- the gas-phase reaction SnBr4 → SnBr3 + Br: a collision-limit estimate on ωB97M(2)//PBE0-D3(BJ) (remark: not checked against measurements) log10(k∞,max/s⁻¹) at 200 °C -14.7, log10(k∞,max/s⁻¹) at 300 °C -9.0, log10(k∞,max/s⁻¹) at 400 °C -5.1
- clean Mo(110), reaction MoCl5 → MoCl4* + Cl* at a full inhibitor layer of tris(dimethylamino)(methyl)silane (bound by SiMe(NMe2)3 → SiC5H15N2* + C2H6N*; 1.3 per nm²), 1.54 nm² cell, gas at 10 Pa: transition-state theory on optB88-vdW//r2SCAN+rVV10 (remark: not checked against measurements; an upper limit; the adsorbed precursor is ionized, so this holds only at about one per cell; the inhibitors move aside, over an unknown barrier; with estimated vibrations) log10 of the net rate per site in s⁻¹ at 250 °C, ignoring competing reactions 4.1, log10 of the net rate per site in s⁻¹ at 400 °C, ignoring competing reactions 2.1, log10 of the net rate per site in s⁻¹ at 550 °C, ignoring competing reactions -0.8
- Cu(100), with half a layer of Cl in fourfold hollows (c(2×2)): r2SCAN+rVV10 vacuum work function 5.36 eV
- splitting by HF, with water as the solvent, of the Si–O bond in the SiH(SiH3)2-OH cluster used to model silicon, 3 further explicit waters, etchant at 1 mol/L, associative path: ωB97M-V/SMD//B3LYP-D4 (remark: this method missed its lab check) electronic complexation energy (reactant complex minus separated reactants) -31.5 kJ mol⁻¹, electronic energy of TS1 (Si–F bond formation and 2 H transfers) relative to the separated reactants 1.9 kJ mol⁻¹, electronic energy of the intermediate adduct with respect to the isolated reactants 0.1 kJ mol⁻¹, E_elec of transition state TS2 (Si–O cleavage with 2-fold H transfer) relative to the sum of the isolated reactant energies 2.5 kJ mol⁻¹, electronic energy of the exit-channel complex relative to the separated-reactant asymptote -48.7 kJ mol⁻¹
- H-terminated Si(111) (one H per top-layer Si atom), N atom (in F2N; bonded to 2 F, and to Si of the surface) of reacted NF3 (split into F2N (on Si) and F (on Si)), coverage 0.87 per nm²: r2SCAN+rVV10 (remark: other products may be lower) d(N–F) 1.42 Å, length of the N-Si bond to the substrate 1.86 Å, perpendicular height above the outermost heavy atom of the adsorbate-free substrate 1.8 Å
- β-ZrF4(100), reaction Zr(py)* + pyridine(g) → Zr(py)2* (py = pyridine) at a top Zr atom (originally bonded to 6 F), 1.54 nm² cell: r2SCAN+rVV10 (remark: not checked against measurements; a state may be metastable) ΔE of ligand uptake -1.16 eV
- bare Cu(111) versus amorphous SiO2 with 4.1 Si-CH3 per nm², initial uptake of (cyclopentadienyl)tris(dimethylamido)hafnium with no inhibitor, precursor at 10 Pa: transition-state theory on rev-vdW-DF2//r2SCAN+rVV10 (no better than guessing on published processes) (remark: this method missed its lab check on sticking probabilities; first steps on ideal surfaces, not a film's selectivity; one patch of a glass that a learned potential made; the limits are for a further step that takes 1 s or no time; the slab may have a lower form; this approach missed its lab check on selectivity; uptake on Cu(111) may be too high) lower limit of log10 of the uptake rate on Cu(111) over that on methylated SiO2 (150 °C) 12.5, lower limit of log10 of the uptake rate on Cu(111) over that on methylated SiO2 (250 °C) 10.2, lower limit of log10 of the uptake rate on Cu(111) over that on methylated SiO2 (350 °C) 8.6, upper limit of log10 of the uptake rate on Cu(111) over that on methylated SiO2 (150 °C) 17.3, upper limit of log10 of the uptake rate on Cu(111) over that on methylated SiO2 (250 °C) 16.5, upper limit of log10 of the uptake rate on Cu(111) over that on methylated SiO2 (350 °C) 16.0
- 4H-polytype SiC, (000-1) surface with bilayer steps, remaining dangling bonds terminated by H, reaction SiH2Cl* + H* → SiH2* + HCl(g) (elimination from an adsorbed fragment; the group's Cl leaves with the other site's H, and its Si atom bonds to that site) at an atom of a step's edge and the lower terrace's nearest (Si-SiH2Cl and C-H), 2.62 nm² cell: ωB97M-V//r2SCAN+rVV10 with a CCSD(T) cluster correction (remark: not checked against measurements) Ea 3.22 eV, ΔE‡_rev (adsorbed products) 1.75 eV
- reaction NbO2Br(g) + e⁻ → NbOBr(g) + O⁻(g): CCSD(T)//ωB97X-D3(BJ) (remark: not checked against measurements; some of this molecule's thresholds have a large triples correction) 0 K thermochemical threshold energy 5.48 eV
- monolayer SnS in the SnS-type structure, at +4% strain along the armchair axis with the other axis held, in a form with the polar displacement turned along the zigzag axis, on the polar form's lattice: DFT-LDA (remark: not checked against measurements) relative energy E_rel with the polar configuration as reference 22.52 meV per 4-atom cell
- cyclo[CH(O)CHCH2CH2CHCH] adsorbed on Rh(211): optB88-vdW//rev-vdW-DF2 (remark: the same calculation in rev-vdW-DF2 missed its lab check) formation energy relative to H2O(g), CH4(g) and H2(g) 5.06 eV
- gaseous GeH2(NH2), name: amidodihydridogermanium: B2GP-PLYP-D3(BJ)//ωB97X-D3(BJ) (remark: not checked against measurements) vertical ionization energy 7.72 eV, adiabatic ionisation potential (AIP) 6.78 eV, vertical first electron affinity 0.55 eV, adiabatic EA 1.31 eV, E(neutral) − E(anion) at the anion's equilibrium geometry 2.12 eV